Calculated properties

We ran MACE-MPA-0 (machine-learned potential) on Nb$_{4}$B$_{2}$SnAs in No. 187 and found that its lowest optical phonon at the zone centre (negative if imaginary) is 89.16 cm⁻¹.
When Ag$_{2}$CuInS$_{4}$ in No. 82 is calculated with DFT (PBEsol), the lowest optical phonon at the zone centre (negative if imaginary) is 52.47 cm⁻¹.
When FeIr$_{2}$Pd in No. 160 is calculated with MACE-MPA-0 (machine-learned potential), the lowest optical phonon at the zone centre (negative if imaginary) is 66.55 cm⁻¹.
We ran DFT (PBEsol) on Ba$_{4}$TeI$_{4}$ in No. 12 and found that its lowest optical phonon at the zone centre (negative if imaginary) is 32.25 cm⁻¹.
When Sc2Rh4Pt2B in I4/mmm is calculated with DFT (PBEsol), the lowest optical phonon at the zone centre (negative if imaginary) is 95.17 cm⁻¹.
When Cs$_{4}$RuO$_{4}$ in No. 87 is calculated with DFT (PBEsol) (remark: not the ground state), the lowest optical phonon at the zone centre (negative if imaginary) is 55.14 cm⁻¹.
We ran EAM (force field) on Ti$_{2}$WNi in No. 123 and found that its lowest optical phonon at the zone centre (negative if imaginary) is 137.4 cm⁻¹.
We ran DFT (PBEsol) on Nb$_{5}$V in No. 12 and found that its lowest optical phonon at the zone centre (negative if imaginary) is 118.3 cm⁻¹.